Calculated properties

rev-vdW-DF2 run on Al(CH3O)Cl adsorbed on Al-terminated Al3Ta(110) finished: minimum bond length from adsorbed-species aluminum to surface tantalum = 2.64 Å, minimum Al-Al bond length between adsorbate and surface = 2.79 Å, minimum bond length from adsorbed-species oxygen to surface aluminum = 1.92 Å, length of the C–H bond in the adsorbed state = 1.10 Å, length of the Al–O bond in the adsorbed state = 1.84 Å, length of the C–O bond in the adsorbed state = 1.44 Å